Computed values

r2SCAN+SOC gives the SrRhGa3 (100) surface (I4mm, no. 107) (slab thickness = 13.0 Å) (remark: doubtful: it includes the strain energy of another functional's geometry) a surface energy per unit area of 1.00 J m⁻².